{"compound": "acid dissociation [In(C2H6O7P2)(OH)(H2O)3] ⇌ [In(C2H5O7P2)(OH)(H2O)3]⁻ + H⁺ in water", "system": "ligand, in any protonation state: 1-hydroxyethane-1,1-diphosphonate", "method": "PBE0-D3(BJ)/SMD//B3LYP-D4 with no outer waters and a literature proton hydration energy", "remark": "the same calculation in ωB97M-V/SMD missed its lab check; the method's mean absolute error on like measurements is 4.1 log units", "pKa at 25 °C": 3.2}
{"compound": "aqueous ionization of [Cu(C6H5O2)(H2O)3]⁺ to [Cu(C6H4O2)(H2O)2] and H⁺ accompanied by H2O loss", "system": "ligand, in any protonation state: catecholate", "method": "r²SCAN-D4/SMD//B3LYP-D4 with 12 explicit outer waters", "remark": "the same calculation in ωB97M-V/SMD missed its lab check; the method's mean absolute error on like measurements is 2.6 log units; a structure keeps a stray imaginary mode; a ligand is largely a radical, so the oxidation state is only formal", "pKa at 25 °C": 2.6}
{"compound": "reaction [Ag(C3H4N2)(H2O)3]⁺ ⇌ [Ag(C3H4N2)(OH)] + 2 H2O + H⁺ in aqueous solution", "system": "ligand, in any protonation state: pyrazole", "method": "r²SCAN-D4/SMD//B3LYP-D4 with no outer waters and a literature proton hydration energy", "remark": "the same calculation in ωB97M-V/SMD missed its lab check; the method's mean absolute error on like measurements is 4.0 log units", "pKa at 25 °C": 6.9}
{"compound": "reaction [Ga(C6H5O2)(H2O)4]²⁺ ⇌ [Ga(C6H4O2)(H2O)4]⁺ + H⁺ in aqueous solution", "system": "ligand, in any protonation state: catecholate", "method": "ωB97M-V/SMD//B3LYP-D4 with 12 explicit outer waters", "remark": "this method missed its lab check; the method's mean absolute error on like measurements is 1.6 log units", "pKa at 25 °C": -1.7, "standard Gibbs energy of reaction at 25 °C [kJ/mol]": -9.6}
{"compound": "dissociation step [Co(H3SiO4)(H2O)5]⁺ = [Co(H3SiO4)(OH)(H2O)4] + H⁺ (aqueous)", "system": "ligand, in any protonation state: silicate", "method": "r²SCAN-D4/SMD//B3LYP-D4 with 12 explicit outer waters", "remark": "the same calculation in ωB97M-V/SMD missed its lab check; the method's mean absolute error on like measurements is 2.6 log units", "pKa at 25 °C": 6.4}
{"compound": "ionization of neutral WO2(OH)2(H2O)2 in water yielding the WO3(OH)⁻ anion, H⁺ and 2 H2O", "method": "ωB97M-V/SMD//B3LYP-D4 with no outer waters and a literature proton hydration energy", "remark": "this method missed its lab check; the method's mean absolute error on like measurements is 4.1 log units", "pKa at 25 °C": -0.6, "standard Gibbs energy of reaction at 25 °C [kJ/mol]": -3.5}
{"compound": "the aqueous equilibrium [Al(C10H12N2O8)]⁻ + H2O ⇌ [Al(C10H12N2O8)(OH)]²⁻ + H⁺", "system": "ligand, in any protonation state: ethylenediaminetetraacetate", "method": "PBE0-D3(BJ)/SMD//B3LYP-D4 with no outer waters and a literature proton hydration energy", "remark": "the same calculation in ωB97M-V/SMD missed its lab check; the method's mean absolute error on like measurements is 4.1 log units", "pKa at 25 °C": 14.5}
{"compound": "the aqueous equilibrium C5H11NO2S ⇌ C5H10NO2S⁻ + H⁺", "system": "ligand, in any protonation state: L-methioninate", "method": "PBE0-D3(BJ)/SMD//B3LYP-D4 with no outer waters and a literature proton hydration energy", "remark": "the same calculation in ωB97M-V/SMD missed its lab check; the method's mean absolute error on like measurements is 3.8 log units", "pKa at 25 °C": 12.5}
{"compound": "[MoOF(OH)3]⁻ + H2O = [MoOF(OH)4]²⁻ + H⁺ (aqueous)", "method": "PBE0-D3(BJ)/SMD//B3LYP-D4 with 12 explicit outer waters", "remark": "the same calculation in ωB97M-V/SMD missed its lab check; the method's mean absolute error on like measurements is 2.2 log units", "pKa at 25 °C": 8.9}
{"compound": "[MoOF5]⁻ + H2O = [MoOF5(OH)]²⁻ + H⁺ (aqueous)", "method": "PBE0-D3(BJ)/SMD//B3LYP-D4 with no outer waters and a literature proton hydration energy", "remark": "the same calculation in ωB97M-V/SMD missed its lab check; the method's mean absolute error on like measurements is 4.1 log units", "pKa at 25 °C": 15.6}
{"compound": "reaction [AlF(H2O)5]²⁺ ⇌ [AlF(OH)(H2O)4]⁺ + H⁺ in aqueous solution", "method": "PBE0-D3(BJ)/SMD//B3LYP-D4 with no outer waters and a literature proton hydration energy", "remark": "the same calculation in ωB97M-V/SMD missed its lab check; the method's mean absolute error on like measurements is 4.1 log units", "pKa at 25 °C": 1.4}
{"compound": "dissociation step [Ge(OH)(H2O)2]⁺ = [Ge(OH)2(H2O)] + H⁺ (aqueous)", "method": "ωB97M-V/SMD//B3LYP-D4 with 12 explicit outer waters", "remark": "this method missed its lab check; the method's mean absolute error on like measurements is 1.6 log units", "pKa at 25 °C": 2.0, "standard Gibbs energy of reaction at 25 °C [kJ/mol]": 11.2}